DFT results

GaSiCN (R3m); HISS; computed band gap by HISS 3.70 eV; computed excess of the least direct gap over the band gap by HISS 0.85 eV
Ni2FeF6 (Pbcn); r²SCAN+U; volume 11.4 Å³ per atom
Ba6HgMn4O15 (R32), temperature: 300; Boltzmann equation in the hybrid HSE06; mean width of the phonons, as a share of their frequency, in HSE06 at 300 K 5.1 %; share of the lattice thermal conductivity that is tunnelling between modes at 300 K by the Boltzmann equation in HSE06 37.48 %
RbMn<sub>4</sub>O<sub>8</sub> (rubidium manganese oxide) (#8); r²SCANh; volume 10.8 Å³ per atom
HgBe<sub>4</sub>TeSe<sub>3</sub> (#156), temperature: 300; Boltzmann equation in PET-MAD, on a structure that the potential relaxed and DFT didn't; free path beyond which half of the heat is carried at 300 K by the Boltzmann equation in a learned potential 44.6 nm; lattice thermal conductivity along a at 300 K by the Boltzmann equation in a learned potential 20.60 W/(m K); lattice thermal conductivity along b at 300 K by the Boltzmann equation in a learned potential 20.60 W/(m K); lattice thermal conductivity along c at 300 K by the Boltzmann equation in a learned potential 3.73 W/(m K)
BaHo2NiO5 (Immm), temperature: 300; Boltzmann equation in r²SCAN (remark: without scattering by spins); mean lattice thermal conductivity in r2SCAN at 300 K 3.63 W/(m K); lattice thermal conductivity in its worst direction at 300 K by the Boltzmann equation in r2SCAN 2.88 W/(m K)
zinc-blende LiF (F-43m); DD-r²SCANH; computed band gap 14.56 eV [lab value: LiF (Fm-3m): band gap 14.4 eV]
Nb5N6 (P63/mcm); PBEsol; formation energy -1.28 eV per atom